Calculated properties

## TlC₄O₂F₂ in P-1
r2SCAN+rVV10 results
net magnetization: 0.0 Bohr magnetons per atom

## Zr₂NiBe₃ in P6/mmm
r2SCAN meta-GGA results
net magnetization: 0.0 Bohr magnetons per atom

## Hf₂Fe₃Si in P6₃/mmc
r2SCAN meta-GGA results
net magnetization: 0.7 Bohr magnetons per atom

## Mg₅Tl in R32
r2SCAN meta-GGA results
net magnetization: 0.0 Bohr magnetons per atom